Task: estimate the r²SCAN+D3(BJ) result for a Sn-for-P substitution (Sn_P) in trigonal Pd₃P₂S₈ (P3̄m1, No. 164) (site fraction 1/4) (remark: doubtful: the moment doesn't fit the electron count, so bands are partly filled on this k-mesh).
Answer: net spin magnetization integrated over the cell 0.780 μ_B and largest on-site spin moment 0.203 μ_B

Task: estimate the PBE result for a C-for-N substitution (C_N) (site 3 of 3) in tetragonal InGa₃Al₂N₆ (P4̄m2, No. 115) (doped with 16.7% carbon) (remark: doubtful).
Answer: net spin magnetization integrated over the cell 0.475 μ_B and largest on-site spin moment 0.137 μ_B